DFT results

According to DFT-r2SCAN, Zn₆MgO₇ [C2/m] (under uniaxial strain of -2.4% in the [010] direction) has a calculated lowest direct band-gap energy E_dir of 1.834 eV. According to HSE06@PBE, 2H-SiC [P6₃mc] (+2.25% shear deformation between [0001] and [11̄00]) has a calculated lowest direct band-gap energy E_dir of 5.074 eV. As measured, unstrained SiC (3C, F-43m) has a smallest direct gap of 6.0 eV (298 K). At the GW (G₀W₀@PBE) level, PbGeSSe [Pmc2₁] ((010)-plane biaxial strain: -0.5%) shows a calculated lowest direct band-gap energy E_dir of 1.114 eV. According to DFT-PBE, MgSiO₃ [C2/m] has a calculated lowest direct band-gap energy E_dir of 4.732 eV. Experiment gives MgSiO3 (enstatite, Pbca) a band gap of 8.8 eV (300 K, normal-incidence specular reflectance). At the HSE06@PBE level, Na3OCl [Pm-3m] shows a calculated lowest direct band-gap energy E_dir of 3.669 eV. At the HSE06@PBE level, Al5P4As [Imm2] (-1% uniaxial strain along [100]) shows a calculated lowest direct band-gap energy E_dir of 2.065 eV. According to DFT-PBE, ordered InGa₀.₅Al₀.₅O₃ [R3] has a calculated lowest direct band-gap energy E_dir of 2.294 eV. At the LDA+SOC level, BiHg₂Cl [R3m] shows a calculated lowest direct band-gap energy E_dir of 0.443 eV.